Simulation summary

Task: estimate the RPBE result for the point defect Co_{Ru} in Ru in P6_3/mmc (remark: it's magnetic in only some functionals).
Answer: local magnetic moment of the Co defect atom along the cell's 0.00 μB

Q: What does RPBE give for the point defect Co_{Al} in Al3Ru2 in I4/mmm (aluminum site at Wyckoff position 4e)?
A: The local magnetic moment of the Co defect atom along the cell's is 1.68 μB.

Q: What does PBEsol give for the point defect Co_{Zr} in ZrAl3 in I4/mmm (Al3Zr-type structure) (remark: it's magnetic in only some functionals)?
A: The local magnetic moment of the Co defect atom along the cell's is 0.00 μB.